Simulation summary

## hydrogen-terminated silicon (100)-(2×1) with one hydrogen atom at each end of every dimer, band of the symmetric C-H stretch of CH3 bonded to N (3 modes per cell) at the reacting site after the step Si-H* + Hf(NEtMe)4 → Si-Hf(NEtMe)3* + HNEtMe, 1.2 nm² cell
rev-vdW-DF2 results
remark: not checked against measurements; the product may have lower forms
out-of-plane IR intensity per cell: 10 km/mol

## amorphous SiO2 surface model (OH coverage = 4.1 nm⁻²), band of the antisymmetric Mo-O stretch of O bonded to Mo and Si (mixed with the Si-O stretch of OH bonded to Si; one mode per cell) at the reacting site after the step O-H* + O-MoCl4* → (O)2MoCl3* + HCl (earlier: MoCl5 binds at O-H and loses Cl as HCl), 1.5 nm² cell
rev-vdW-DF2 results
remark: not checked against measurements; one small patch, and a learned potential made the glass; the product may have lower forms
out-of-plane IR intensity per cell: 0.8 km/mol

## Si0.5Ge0.5(100)-(2×1), with one H on each dimer atom, band of the Si-H stretch of SiH bonded to three Ge (one mode per cell) at the reacting site before the step Si-H* + HfCl4 → Si-HfCl3* + HCl, 1.2 nm² cell
DFT (PBEsol) results
remark: not checked against measurements; one random arrangement of the alloy
out-of-plane IR intensity per cell: 14 km/mol

## β-Si3N4(0001) with NH2 and NH coverages of 6.0 and 6.0 nm⁻², band of the N-H stretch of hydrogen-bonded NH bonded to two Si (the higher in wavenumber of 2 such; one mode per cell) at the reacting site after the step N-H* + Si(nPr)Cl3 → N-Si(nPr)Cl2* + HCl, 1.5 nm² cell
r2SCAN+rVV10 results
remark: not checked against measurements; the product may have lower forms
out-of-plane IR intensity per cell: 19 km/mol

## hydrogen-terminated germanium (100)-(2×1) with one hydrogen atom at each end of every dimer, band of the skeletal bend at N bonded to two C and Hf (mixed with the skeletal bend at Hf bonded to Ge and three N; torsion of CH3 bonded to N; one mode per cell) at the reacting site after the step Ge-H* + Hf(NMe2)4 → Ge-Hf(NMe2)3* + HNMe2, 1.3 nm² cell
rev-vdW-DF2 results
remark: not checked against measurements; the product may have lower forms
out-of-plane IR intensity per cell: 0.5 km/mol

## AlN(10-10) with 1 ML NH2 atop surface Al and 1 ML H atop surface N (one per site), band of the symmetric C-H stretch of CH3 bonded to C (3 modes per cell) at the reacting site after the step N-H* + Hf(NEtMe)4 → N-Hf(NEtMe)3* + HNEtMe, 0.9 nm² cell
DFT (PBEsol) results
remark: not checked against measurements; the product may have lower forms
out-of-plane IR intensity per cell: 3.8 km/mol

## Ru(0001) (clean), band of the rock of CH3 bonded to C (mixed with the twist of CH2 bonded to C and S; the higher in wavenumber of 2 such; one mode per cell) at the reacting site after the step EtSH → SEt* + H* (EtSH dissociates at a bond to H), 1.0 nm² cell
rev-vdW-DF2 results
remark: not checked against measurements; the product may have lower forms
out-of-plane IR intensity per cell: 0.0 km/mol

## hydroxylated (010)-oriented β-Ga2O3 surface with 5.8 × 10¹⁴ terminal and 5.8 × 10¹⁴ bridging OH per cm², band of the bend of OH bonded to Ga (the 2nd highest in wavenumber of 4 such; 2 modes per cell), 1.4 nm² cell
rev-vdW-DF2 results
remark: not checked against measurements
out-of-plane IR intensity per cell: 49 km/mol

## HfO2(-111) (monoclinic, hydroxylated, terminal OH 2.3/nm², bridging OH 2.3/nm²), band of the bend of OH bonded to two Hf (the 3rd highest in wavenumber of 4 such; one mode per cell) at the reacting site after the step O-H* + WF6 → O-WF5* + HF, 1.3 nm² cell
r2SCAN+rVV10 results
remark: not checked against measurements; the product may have lower forms; less sure, as it couples to atoms that were held
out-of-plane IR intensity per cell: 48 km/mol

## hydroxylated α-Al2O3(0001) slab bearing 15.3 bridging OH per square nanometer of surface, band of the bend of OH bonded to two Al (mixed with the bend of OH bonded to two Al and Hf; the higher in wavenumber of 2 such; 5 modes per cell) at the reacting site after the step O-H* + HfI4 → O-HfI3* + HI, 1.4 nm² cell
rev-vdW-DF2 results
remark: not checked against measurements; the product may have lower forms
out-of-plane IR intensity per cell: 30 km/mol